Calculated properties

According to a learned potential, KW2SbO8 [P1, no. 1] (pair: K Sb) has an energy above the parent crystal of the most favorable other chemical ordering, from a machine-learning interatomic potential in cells optimized by it and not by DFT (smallest cells, or any if clearly below the parent) of -13 meV per atom.